{"compound": "CdAlSbSe", "space_group": "R3m", "method": "PBEsol", "Debye temperature from elastic constants [K]": 230.9}
{"compound": "Ba2PI", "space_group": "R3m", "method": "PBEsol", "Debye temperature from elastic constants [K]": 170.1}
{"compound": "TaCr5", "space_group": "P6/mmm", "method": "PBEsol", "Debye temperature from elastic constants [K]": 372.1}
{"compound": "InNaRb2I2Cl2", "space_group": "P2/m", "method": "HSEsol", "Debye temperature from elastic constants [K]": 136.2}
{"compound": "Ga4Ca2SO7", "space_group": "R3m", "method": "PBEsol", "Debye temperature from elastic constants [K]": 365.7}
{"compound": "Al2CuPtAg2", "space_group": "C2", "method": "PBEsol", "Debye temperature from elastic constants [K]": 280.1}
{"compound": "ScZn2Ge", "space_group": "P4/mmm", "method": "PBEsol", "Debye temperature from elastic constants [K]": 402.4}
{"compound": "SnSi5C6", "space_group": "C222", "method": "PET-OMAD-S (machine-learned potential)", "Debye temperature from elastic constants [K]": 884.3}
{"compound": "Ti4NbWAl6", "space_group": "C2/m", "method": "HSE06", "Debye temperature from elastic constants [K]": 477.5}
{"compound": "CaHgI2", "space_group": "R-3m", "method": "rev-vdW-DF2", "Debye temperature from elastic constants [K]": 104.5}
{"compound": "GaBiAg2O4", "space_group": "P-3m1", "method": "PBEsol", "Debye temperature from elastic constants [K]": 244.6}
{"compound": "GaHf2C", "space_group": "R-3m", "method": "PBEsol", "Debye temperature from elastic constants [K]": 387.3}
{"compound": "ordered AuTe0.5Se0.5", "space_group": "Cmc21", "method": "PET-MAD-S 1.6 (machine-learned potential)", "Debye temperature from elastic constants [K]": 98.12}
{"compound": "SrCaAsI", "space_group": "R3m", "method": "PBEsol", "Debye temperature from elastic constants [K]": 220.6}
{"compound": "PtIrGeSi", "space_group": "Pmc21", "method": "PBEsol", "Debye temperature from elastic constants [K]": 348.5}
{"compound": "V4C3", "space_group": "C2/m", "method": "HSE06", "Debye temperature from elastic constants [K]": 779.4}
{"compound": "BiSbS2O2", "space_group": "Cmcm", "method": "MACE-MPA-0 (machine-learned potential)", "Debye temperature from elastic constants [K]": 265.1}
{"compound": "NbNiCu2", "space_group": "P4mm", "method": "HSE06", "Debye temperature from elastic constants [K]": 352.8}
{"compound": "In6CdZn2W3", "space_group": "Fmmm", "method": "PBEsol", "Debye temperature from elastic constants [K]": 321.2}
{"compound": "ordered BaSi0.5Ge0.5O3", "space_group": "P21", "method": "r2SCAN", "Debye temperature from elastic constants [K]": 335.2}
{"compound": "ordered MgS0.25Se0.5Te0.25", "space_group": "Pmm2", "method": "PBEsol", "Debye temperature from elastic constants [K]": 236.4}
{"compound": "Y4N2O3", "space_group": "C2/m", "method": "PBEsol", "Debye temperature from elastic constants [K]": 457.9}
{"compound": "CaZnGa2", "space_group": "R-3m", "method": "PBEsol", "Debye temperature from elastic constants [K]": 306.1}
{"compound": "Ba3CaSe4", "space_group": "Cmmm", "method": "PBEsol", "Debye temperature from elastic constants [K]": 230.6}